First-principles data

With SevenNet-l3i5 (machine-learned potential), we obtain for the point defect Nb_Ta in TaMoS2Te2 in P-6m2, no. 187 (1 in 4) (remark: doubtful: it includes the strain energy of another functional's geometry) a substitution energy E_sub of -0.34 eV.

Calculations on the point defect Ni_Pd in FePdSi4 in R-3m, no. 166 (1 in 4) with LDA (remark: doubtful: it includes the strain energy of another functional's geometry) yield a substitution energy E_sub of -0.55 eV.

With rSCAN, we obtain for the point defect Br_S in Hf2SSe2Te in P3m1, no. 156 (under +1.2% of biaxial strain in the (0001) plane (on the ordered crystal's own axes), 1 in 4) (remark: doubtful: it includes the strain energy of another functional's geometry) a substitution energy E_sub of 0.59 eV.

Calculations on the point defect S_Sb in In3P2Sb in P3m1, no. 156 (1 in 4) with r2SCAN (remark: doubtful) yield a substitution energy E_sub of -0.56 eV.

Calculations on the point defect Br_Te in indium monotelluride in I4/mcm, no. 140 (under +1% of biaxial strain in the (001) plane, 1 in 16) with r2SCAN (remark: doubtful) yield a substitution energy E_sub of -0.01 eV.

With PET-OMat-S (machine-learned potential), we obtain for the point defect Cd_Na in K2NaCl3 in P-3m1, no. 164 (1 in 4) a substitution energy E_sub of 3.00 eV.

Calculations on the point defect Zn_Ga (site 1 of 4) in InGa2AlAs4 in R3m, no. 160 (1 in 12) with PBEsol (remark: doubtful: it relaxed to a cell whose proportions differ from the given one's by over 8%) yield a substitution energy E_sub of 0.69 eV.

Calculations on the point defect Au_Pt in PtPd2NiSi2 in P-4m2, no. 115 (1 in 4) with PBE (remark: doubtful: it includes the strain energy of another functional's geometry) yield a substitution energy E_sub of 1.36 eV.

With RPBE, we obtain for the point defect Cu_Zn (site 1 of 2) in MgZnO2 in P3m1, no. 156 (1 in 8) (remark: doubtful: it includes the strain energy of another functional's geometry) a substitution energy E_sub of 2.69 eV.

With MACE-MPA-0 (machine-learned potential), we obtain for the point defect P_O in rutile titanium dioxide in P4_2/mnm, no. 136 (1 in 16) a substitution energy E_sub of 6.98 eV.

Calculations on the point defect S_N (4-fold site) in BaSiN2 in P2_1/c, no. 14 (1 in 16) with MACE-MPA-0 (machine-learned potential) yield a substitution energy E_sub of 0.57 eV.

Calculations on the point defect Sn_Ge in simple cubic germanium (1 in 32) with PBE yield a substitution energy E_sub of 0.20 eV.

Calculations on substitutional vanadium on the W site in WTaSeTe3 in P3m1, no. 156 (1 in 4) with LDA (remark: doubtful: it includes the strain energy of another functional's geometry) yield a substitution energy E_sub of -0.77 eV.

Calculations on the point defect Pb_Ga in In2GaAlO6 in R3, no. 146 (1 in 4) with MACE-MPA-0 (machine-learned potential) yield a substitution energy E_sub of 3.54 eV.

Calculations on the point defect Ge_In (site 2 of 5) in In5PAs4 in Cm, no. 8 (1 in 15) with PET-OMAD-S+D3(BJ) (machine-learned potential) yield a substitution energy E_sub of 0.57 eV.

Calculations on the point defect Sb_Pt in LiPtF6 in R-3, no. 148 (1 in 4) with PBE yield a substitution energy E_sub of -6.48 eV.

Calculations on the point defect Ge_Sn in zinc-blende SnSi (1 in 16) with PBE+D3 (remark: doubtful: it includes the strain energy of another functional's geometry) yield a substitution energy E_sub of -0.13 eV.

With MACE-MPA-0 (machine-learned potential), we obtain for the point defect O_N (site 2 of 2) in YSc2N3 in C2/m, no. 12 (1 in 15) a substitution energy E_sub of -3.51 eV.

Calculations on the point defect Al_Ga in In3GaP4 in Amm2, no. 38 (1 in 4) with PBE (remark: doubtful: it includes the strain energy of another functional's geometry) yield a substitution energy E_sub of -0.49 eV.

Calculations on the point defect Si_Sb (site 5 of 5) in BiSb5Se3Te6 in P1, no. 1 (1 in 10) with PET-OMAD-S (machine-learned potential) (remark: doubtful: it includes the strain energy of another functional's geometry) yield a substitution energy E_sub of 0.62 eV.

Calculations on the point defect O_N (site 4 of 4) in HfTi2N3 in P2/m, no. 10 (1 in 12) with r2SCAN+rVV10 yield a substitution energy E_sub of -1.40 eV.

With PBEsol, we obtain for the point defect In_Cd in CdPbSSe in R3m, no. 160 (1 in 7) a substitution energy E_sub of 0.27 eV.

Calculations on the point defect I_Te (site 2 of 3) in VMoSTe3 in P3m1, no. 156 (1 in 12) with vdW-DF-cx (remark: doubtful: it includes the strain energy of another functional's geometry) yield a substitution energy E_sub of -0.65 eV.

With PET-MAD-S 1.6+D3(BJ) (machine-learned potential), we obtain for the point defect Au_Zn (site 3 of 3) in Mg3Zn3S5Se in P3m1, no. 156 (1 in 9) a substitution energy E_sub of 2.84 eV.

With PBEsol, we obtain for In substituting for Ga in Ga2AlAs3 in Imm2 (1 in 10) a substitution energy E_sub of 0.28 eV.

With PBE+D3(BJ), we obtain for the point defect Sb_Sn in ZrSnS2Se2 in P3m1, no. 156 (1 in 4) a substitution energy E_sub of 1.01 eV.

With PBEsol, we obtain for the point defect Zr_Ti in natisite-type lithium titanium silicate (1 in 4) a substitution energy E_sub of -0.44 eV.

Calculations on the point defect B_C (site 5 of 5) in Sn2Si3C5 in P3m1, no. 156 (1 in 15) with PET-OMat-S (machine-learned potential) yield a substitution energy E_sub of 1.05 eV.

With PBEsol, we obtain for the point defect Cs_K in monoclinic potassium hexachlorostannate (1 in 8) a substitution energy E_sub of -0.19 eV.

Calculations on the point defect Ca_K in potassium zirconate in Pnma, no. 62 (1 in 8) with r2SCAN yield a substitution energy E_sub of -0.01 eV.

With PET-OMat-S (machine-learned potential), we obtain for the point defect Br_S (next to 3 Cd and 1 Mg) in MgCd2S2Se in Cm, no. 8 (under -2.4% of biaxial strain in the (11-20) plane (on the ordered crystal's own axes), 1 in 8) a substitution energy E_sub of 0.63 eV.

Calculations on the point defect Zr_Sc (site 2 of 2) in Sc2Au2SnGe in P-4m2, no. 115 (1 in 8) with r2SCAN+rVV10 (remark: doubtful: it includes the strain energy of another functional's geometry) yield a substitution energy E_sub of 1.07 eV.